First-principles data

Within hybrid DFT (HSE06), the molecular O2 interstitial defect in a-In2O3 (remark: a learned potential made the glass; not checked against measurements, and a related check on crystals missed) is found to have a std. dev. of the (0/-2) CTL over sites bordering voids of 0.28 eV, a std. dev. of the (0/-1) CTL over sites bordering voids of 0.48 eV and a std. dev. of the (-1/-2) CTL over sites bordering voids of 0.23 eV.
Within HISS, the interstitial O2 molecule in InGaZnO4 (amorphous, 3 K/ps cooling) (remark: a learned potential made the glass; not checked against measurements, and a related check on crystals missed) is found to have a std. dev. of the (0/-2) CTL over sites bordering voids of 0.23 eV, a std. dev. of the (0/-1) CTL over sites bordering voids of 0.29 eV and a std. dev. of the (-1/-2) CTL over sites bordering voids of 0.25 eV.